DFT results

crystal, case, method, remark, result
Ru5 cluster on Pt(111), "lowest-lying isomer found, unreacted with the support", GGA-PBEsol, the same calculation in r2SCAN+rVV10 missed its lab check, "average adatom–adatom binding energy per atom of the cluster, isolated-adatom reference (positive = attractive) 0.96 eV; energy to remove one atom from the cluster as an isolated adatom 1.19 eV; formation energy per atom with respect to bulk metal 1.54 eV; binding energy per atom relative to free atoms (positive = bound) 6.23 eV; fragmentation energy, N → 3 + 2 atoms, both fragments adsorbed 1.81 eV"
a-Si3N4 with an areal density of 4.3 per nm² for NH2 and 4.3 per nm² for NH, "reaction Ru(tmm)(CO)3 → Ru(tmm)(CO)2* + CO (Ru(tmm)(CO)3 = tricarbonyl(trimethylenemethane)ruthenium) at a full inhibitor layer of butylamine (bound by BuNH2 → C4H11N*; 1.7 per nm²), less one molecule per cell,, 1.16 nm² supercell, gas pressure 10 Pa", transition-state theory on ωB97M-V//r2SCAN+rVV10, not checked against measurements; a lower path may exist; an unconfirmed saddle; its edge-sharing tetrahedra may be unusually reactive; one patch of a glass that a learned potential made; other bonds change too; the slab has a lower form; the top may be a constrained point on the way into the layer; with estimated vibrations, "log10 of the net rate per site in s⁻¹ at 150 °C, for this reaction in the absence of competing ones -10.1; log10 of the net rate per site in s⁻¹ at 250 °C, for this reaction in the absence of competing ones -8.3; log10 of the net rate per site in s⁻¹ at 350 °C, for this reaction in the absence of competing ones -7.0"
m-HfO2(010) with TiN(001) top and bottom electrodes, O atom (bonded to 1 Ti at 1.79 Å and 1 Hf at 1.99 Å with an angle of 148°; bonded to the added Ti; 4.2 Å into the monoclinic HfO2(010) from the electrode's outer plane) at Ti on Hf's site (3.3 Å into the monoclinic HfO2(010) from the electrode's outer plane) in a stack, PBEsol ΔSCF on r2SCAN geometries, "atoms' shifts narrowly missed their lab check; one small model of the interface; the stack has a lower, rebuilt form; includes a wider rearrangement of the stack", defect-induced shift in the O 1s binding energy of the same atom 0.21 eV; initial-state component of the O 1s CLS vs. the same atom in the defect-free cell 0.72 eV; final-state component of the O 1s CLS vs. the same atom in the defect-free cell -0.51 eV
the Σ3 (110) twist grain boundary in bcc Mo, -, r2SCAN + Landauer transport, this method missed its lab check, specific resistance 0.763 fΩ m²; average electron reflection coefficient 47.0 %; ballistic Landauer conductance per unit area 0.6152 ×10¹⁵ S/m²
a-SiO2 (4.1 OH/nm²), "SiH4 adsorbed, lateral cell area: 1.45 nm²", transition-state theory on optB88-vdW//r2SCAN+rVV10, not checked against measurements; one patch of a glass that a learned potential made; the slab has a lower form, kB T² d ln k_des/dT for molecular desorption at 250 °C 0.32 eV; base-10 logarithm of the rate constant for desorption of the intact molecule in s⁻¹ at 150 °C 10.2; base-10 logarithm of the rate constant for desorption of the intact molecule in s⁻¹ at 250 °C 11.0; base-10 logarithm of the rate constant for desorption of the intact molecule in s⁻¹ at 350 °C 11.5; base-10 logarithm of the rate constant for desorption of the intact molecule in s⁻¹ at 450 °C 11.8
Zn at the Rh(111)/β-Si3N4(0001) coincidence interface, "solute on an Rh site, 1.1 Å from the interface, 1.56 nm²/solute, 25:3 matched surface cells, rotated 30°, Si3N4 strained by 2%/2%", r²SCAN, "not checked against measurements; an idealized interface, with no sites tried inside the Si3N4", energy of the segregated solute minus that of the solute on a substitutional site in bulk Rh -0.52 eV
the gas-phase reaction Fe(C6H6)(C4H6) → Fe(C6H6) + butadiene, C4H6: butadiene, a collision-limit estimate on r2SCAN-D4//PBE0-D3(BJ), not checked against measurements; the functionals disagree widely, "log10(k∞,max/s⁻¹) at 200 °C -9.1; log10(k∞,max/s⁻¹) at 300 °C -4.0; log10(k∞,max/s⁻¹) at 400 °C -0.5"
amorphous form of InGaZnO4, "Ga atom (bonded to 4 O; to 5 O without the defect; 2.14 Å from the defect) at an O vacancy holding one H (charge -1; as H on metal; the missing O was bonded to 1 In, 1 Ga and 1 Zn; nearest metals In at 1.8 Å, Zn at 1.9 Å, Ga at 2.1 Å, In at 2.7 Å and In at 3.5 Å)", HSE06 on r2SCAN geometries, "such values missed their lab check; a learned potential made the glass; it may ionize in a larger cell; metals trap two of the electrons, and in HSE06 such forms are almost never as stable as charge +1", C_Q(⁷¹Ga) 30.3 MHz